Calculated properties

We ran PBE on orthorhombic AlO$_{2}$Rb in Pna2$_{1}$ ((001) in-plane biaxial strain of -3%) and found that its longest distance from Rb to its first shell of neighbours is 3.017 Å and its strain normal to the (001) plane is 2.398 %.
When monoclinic ordered Rb$_{0.4}$K$_{0.6}$Cl in C2/m ((001) in-plane biaxial strain of +2%) is calculated with PBEsol, the longest distance from Rb to its first shell of neighbours is 3.394 Å and the strain normal to the (001) plane is -1.609 %.
When orthorhombic K$_{3}$RbSeTe$_{4}$ in Imm2 ((001) biaxial strain, ε$_{∥}$ = -1.5%, ε$_{⊥}$ = 0) is calculated with PBE (remark: doubtful), the longest distance from Rb to its first shell of neighbours is 3.755 Å.
When Rb2Pd3Se4 in Fddd is calculated with PBEsol, the longest distance from Rb to its first shell of neighbours is 4.207 Å.